Computed values

FeAl₃Si₂ [I4cm] by vdW-DF-cx => DOS near E_F (about ±0.4 eV) 0.239 states/eV per atom
ZrCoCu₂ [I4/mmm], Co(Cu) (q = 0), 36-atom cell by DFT (r2SCAN) => DOS near E_F (about ±0.4 eV) 0.369 states/eV per atom
Ba₃AlO₅ [I4/mcm], Zn(Al), 1 in 8 by r2SCAN+SOC => DOS near E_F (about ±0.4 eV) 0.834 states/eV per atom
Ru₂B₃ [P6₃/mmc], Ni(Ru), 1 in 16 by r2SCAN+rVV10 => DOS near E_F (about ±0.4 eV) 0.219 states/eV per atom
Zr₄MoIr₃ [I4/mmm] by r2SCAN+D3(BJ)-ATM => DOS near E_F (about ±0.4 eV) 0.437 states/eV per atom
Ti₄ZnGe₇ [I-4m2], Va(Zn) (q = 0), 48-atom cell by DFT (LDA) => DOS near E_F (about ±0.4 eV) 0.453 states/eV per atom
Rh₄Cu₅ [I4/mmm] by r2SCAN+rVV10 => DOS near E_F (about ±0.4 eV) 1.046 states/eV per atom
Mo3S3Br [R-3], neutral Br-on-Mo antisite, 28-atom cell by r2SCAN+SOC => DOS near E_F (about ±0.4 eV) 0.417 states/eV per atom
In₃Al₃P₅Sb [P3m1], Pb(Al) (site 2 of 3), 1 in 12 by DFT (r2SCAN) => DOS near E_F (about ±0.4 eV) 0.077 states/eV per atom
MgSc₂Ru₄Al [P4/mmm], Va(Mg) (q = 0), 32-atom cell by DFT (r2SCAN) => DOS near E_F (about ±0.4 eV) 0.991 states/eV per atom
Ca₄In₂O [I4₁/amd], Pb(Ca) (13-fold site), 1 in 16 by SG4 => DOS near E_F (about ±0.4 eV) 0.382 states/eV per atom
Cu11Sb3 [Pm], neutral Sb vacancy (site 2 of 3), 28-atom cell by DFT (r2SCAN) => DOS near E_F (about ±0.4 eV) 0.296 states/eV per atom
Au3Al2 [Pnma] by DFT (PBEsol) (remark: doubtful) => DOS near E_F (about ±0.4 eV) 0.221 states/eV per atom
NaSr2Ta3O9 [P-3m1], neutral Sr-on-Ta antisite (site 1 of 2), 45-atom cell by DFT (r2SCAN) (remark: doubtful: the average over energy may be far from the value at the Fermi level itself, and can even change the other way) => DOS near E_F (about ±0.4 eV) 0.135 states/eV per atom
BaPd₂Al [R-3m], Ga(Al), 1 in 8 by vdW-DF3-opt2 => DOS near E_F (about ±0.4 eV) 0.459 states/eV per atom
EuAu₂Ge₂ [I4/mmm], Va(Ge) (q = 0), 25-atom cell by DFT (r2SCAN) => DOS near E_F (about ±0.4 eV) 1.399 states/eV per atom, DOS spin polarization near E_F 74.37 %, total spin moment m_s of the cell 34.55 Bohr magnetons, maximum local spin moment 6.461 Bohr magnetons
LaIrSbO₆ [P312] by SCAN+rVV10 (remark: doubtful: the cell's symmetry or starting geometry may have kept it from a lower structure) => DOS near E_F (about ±0.4 eV) 0.425 states/eV per atom, DOS spin polarization near E_F -62.47 %
MgAu₁₄Al [P4/mmm], In(Au) (site 4 of 5), 1 in 28 by DFT (LDA) (remark: doubtful: the k-mesh, or the interpolation on it, may be too coarse) => DOS near E_F (about ±0.4 eV) 0.304 states/eV per atom
LaPdAgSn₂ [P4/nmm], Va(Pd) (q = 0), 30-atom cell by DFT (r2SCAN) => DOS near E_F (about ±0.4 eV) 0.426 states/eV per atom
Ni₈AgCu₄Sn₃ [Pmmm], In(Sn) (site 1 of 2), 1 in 6 by hybrid DFT (HSE06) => DOS near E_F (about ±0.4 eV) 0.276 states/eV per atom
Ti2NbZn [P4/mmm], neutral Ti vacancy, 32-atom cell by DFT (r2SCAN) => DOS near E_F (about ±0.4 eV) 1.009 states/eV per atom
Rh₃Al [P4/mbm], Al(Rh) (q = 0) (12-fold site), 32-atom cell by DFT (r2SCAN) => DOS near E_F (about ±0.4 eV) 0.750 states/eV per atom
YScPd [P31m], neutral Sc-on-Y antisite, 27-atom cell by DFT (r2SCAN) => DOS near E_F (about ±0.4 eV) 1.005 states/eV per atom
NaCrF₆ [Fm-3m], Ca(Na), 1 in 4 by BLYP (remark: doubtful: the average over energy may be far from the value at the Fermi level itself, and can even change the other way) => DOS near E_F (about ±0.4 eV) 0.476 states/eV per atom
delafossite PtCoO₂ by r2SCAN+rVV10 => DOS near E_F (about ±0.4 eV) 0.157 states/eV per atom
Hf₆NbC₇ [R-3m] by hybrid DFT (HSE06) => DOS near E_F (about ±0.4 eV) 0.145 states/eV per atom
WFePd₆ [P4/mmm], Va(W) (q = 0), 32-atom cell by DFT (PBEsol) => DOS near E_F (about ±0.4 eV) 0.834 states/eV per atom, DOS spin polarization near E_F -40.68 %, total spin moment m_s of the cell 18.35 Bohr magnetons, maximum local spin moment 3.443 Bohr magnetons
Sc4ZrNi2Bi [Fmmm] by optPBE-vdW => DOS near E_F (about ±0.4 eV) 1.124 states/eV per atom
FeCo₂Ge₂ [Pmma] by LDA (VWN) => DOS near E_F (about ±0.4 eV) 0.922 states/eV per atom, DOS spin polarization near E_F -32.43 %, maximum local spin moment 2.182 Bohr magnetons
Sc2AsTe [P63/mmc], (11-20) surface, 9.8 Å film by DFT (PBEsol) => DOS near E_F (about ±0.4 eV) 0.501 states/eV per atom
Ni₃CuAl₆ [P3m1] by hybrid DFT (HSE06) => DOS near E_F (about ±0.4 eV) 0.178 states/eV per atom
La₃Cu₄Zn₇ [C2/m], La(Cu) (q = 0) (9-fold site), 28-atom cell by DFT (PBEsol) (remark: doubtful: it relaxed to a cell whose proportions differ from the given one's by over 8%) => DOS near E_F (about ±0.4 eV) 0.588 states/eV per atom